DFT results

SrTiO₃ (perovskite, 8 f.u. cell, 2 Nd in place of Sr, 2 Al in place of Ti), one quasi-random cell, stress-free, space group Cm, pseudocubic axes a ≤ b ≤ c
functional: DFT-PBEsol
remark: the same calculation in PBEsol on the r2SCAN+rVV10 structure missed its lab check
aa component of the electronic dielectric tensor: 5.73
ε_∞ along b: 5.71
ε_∞ along c: 5.71